DFT results

sapphire (alumina), nearest-neighbor C(Al)–Y(Al) pair, charge -1, atom: O with 1 C at 1.47 Å, 2 Al at 1.91 to 2.10 Å and 1 Y at 2.24 Å, 1.5 Å from the defect; HSE06 ΔSCF on r2SCAN geometries (remark: such values missed their lab check); O 1s core-level binding energy shift from the defect-free crystal: 0.60 eV